DFT results

Al2Se2Te (Immm, no. 71) by LDA => formation energy -0.58 eV per atom
Hg2PI2 (P-1, no. 2) by PET-OMat-S+D3(BJ) (machine-learned potential) (remark: without LO-TO splitting) => highest zone-center phonon frequency 420 cm⁻¹